Computed values

With HSE06-D3(BJ)//r2SCAN+rVV10, we obtain for the reaction O-H* + Ta(NtBu)(NMe2)3 → O-Ta(NHtBu)(NMe2)3* (Ta(NtBu)(NMe2)3 = (tert-butylimido)tris(dimethylamido)tantalum) at a full inhibitor layer of (dimethylamino)trimethylsilane (bound by SiMe3(NMe2) + H* → SiC3H9* + C2H7N; 2.8 per nm²), less one molecule per cell, on OH-terminated amorphous SiO2 (4.1 OH nm⁻²) (in-plane cell area 1.45 nm²) (remark: not checked against measurements; one patch of a glass that a learned potential made; the slab has a lower form) a reaction energy (from the separated reactants to the adsorbed products) of -1.16 eV.
Calculations on the reaction HfCl4 → HfCl3* + Cl* at a full inhibitor layer of phenol (bound by phenol → C6H5O* + ½ H2; 2.7 per nm²) on pristine W(110) (in-plane cell area 1.48 nm²) with optB88-vdW//r2SCAN+rVV10 (remark: not checked against measurements) yield a reaction energy (from the separated reactants to the adsorbed products) of -1.23 eV.
Calculations on bis(ethylcyclopentadienyl)ruthenium adsorbed on a full inhibitor layer of acetone (bound by acetone → C3H5O* + ½ H2; 4.4 per nm²), less one molecule per cell, on pristine Ru(0001) (in-plane cell area 1.57 nm²) with optB88-vdW//r2SCAN+rVV10 (remark: not checked against measurements) yield a molecular adsorption energy (negative if bound) of -1.37 eV.
Calculations on the reaction [C3H4F3S]* + Ru(tmm)(CO)3 → [C3H4F3S]Ru(tmm)(CO)2* + CO (Ru(tmm)(CO)3 = tricarbonyl(trimethylenemethane)ruthenium) at a full inhibitor layer of CF3C2H4SH (bound by CF3C2H4SH → C3H4SF3* + ½ H2; 5.6 per nm²), less one molecule per cell, on clean TiN(100) (10 Pa gas pressure, 1.78 nm² cell) with transition-state theory on rev-vdW-DF2//r2SCAN+rVV10 (remark: not checked against measurements; from a constrained structure, not a true saddle; its electronic state is in doubt; the final products' energy is unknown; with estimated vibrations) yield a log10 of the net rate per site in s⁻¹, ignoring competing reactions (150 °C) of -54.0, a log10 of the net rate per site in s⁻¹, ignoring competing reactions (250 °C) of -44.2 and a log10 of the net rate per site in s⁻¹, ignoring competing reactions (350 °C) of -37.4.
Calculations on the reaction AlEt3 → C6H14Al* + H* (by C-H scission; AlEt3 = triethylaluminium) at a full inhibitor layer of aniline (bound by aniline → C6H6N* + ½ H2; 5.4 per nm²) on pristine Cu(111) (in-plane cell area 1.48 nm²) with optB88-vdW//r2SCAN+rVV10 (remark: not checked against measurements; from a constrained structure, not a true saddle) yield a transition-state energy (relative to the separated reactants) of 3.70 eV, an activation barrier (from the adsorbed state) of 4.41 eV and a shift of the transition-state energy by the inhibitor (inhibited less uninhibited surface, each at its best site) of 3.87 eV.
Calculations on the reaction SiMe2(C2H4CF3)(NMe2) → SiMe2(C2H4CF3)* + NMe2* (SiMe2(C2H4CF3)(NMe2) = (dimethylamino)dimethyl(3,3,3-trifluoropropyl)silane) on amorphous HfO2 with 6.7 OH per nm² (1.19 nm² cell, gas at 10 Pa) with transition-state theory on ωB97M-V//r2SCAN+rVV10 (remark: r2SCAN+rVV10 missed its lab check on sticking probabilities; one patch of a glass that a learned potential made; other bonds change too; the product can fall back, so it assumes a further step that takes 1 s; the saddle covers only part of the step; with estimated vibrations) yield a log10 of the net rate per site in s⁻¹, ignoring competing reactions (150 °C) of -9.5, a log10 of the net rate per site in s⁻¹, ignoring competing reactions (250 °C) of -10.4, a log10 of the net rate per site in s⁻¹, ignoring competing reactions (350 °C) of -11.5 and a log10 of the net rate per site in s⁻¹, ignoring competing reactions (450 °C) of -12.3.
Calculations on Mo(CO)6 adsorbed on a full inhibitor layer of acetic acid (bound by AcOH → C2H3O* + O* + ½ H2; 3.9 per nm²) on bare Mo(110) (1.54 nm² cell) with r2SCAN+rVV10 yield a shortest distance from the molecule's O to an inhibitor's H of 2.51 Å, a height of the precursor's Mo above the undisturbed layer's top heavy atom of 2.3 Å and a net Bader charge of the adsorbed molecule of -0.03 e.
With transition-state theory on HSE06-D3(BJ)//r2SCAN+rVV10, we obtain for the reaction Mo(NMe2)3* + H2 → MoH(NMe2)2* + HNMe2 on β-Si3N4(0001) with 6.0 OH and 6.0 NH per nm², carrying the product of O-H* + Mo(NMe2)4 → O-Mo(NMe2)3* + HNMe2 (1.50 nm² cell, gas at 10 Pa) (remark: not checked against measurements; a bond of the adsorbed molecule is much longer than in the gas; the precursor's own reaction is doubtful; the slab has a lower form) a Arrhenius activation energy of the reaction from the adsorbed state (250 °C) of 0.89 eV and a log10 of the rate constant of the reaction from the adsorbed state in s⁻¹ (250 °C) of 4.9.
Calculations on the reaction O-H* + MoO2Cl2 → O-MoO2Cl* + HCl at a full inhibitor layer of acetylacetone (enol) (bound by Hacac + OH* → C5H7O2* + H2O; 3.6 per nm²), less one molecule per cell, on OH-terminated amorphous Al2O3 (7.2 OH nm⁻²) (10 Pa gas pressure, 1.11 nm² cell) with transition-state theory on rev-vdW-DF2//r2SCAN+rVV10 (remark: not checked against measurements; from a constrained structure, not a true saddle; one patch of a glass that a learned potential made; the slab has a lower form; the top may be a constrained point on the way into the layer; with estimated vibrations) yield a log10 of the net rate per site in s⁻¹, ignoring competing reactions (400 °C) of -1.8 and a log10 of the net rate per site in s⁻¹, ignoring competing reactions (550 °C) of -1.7.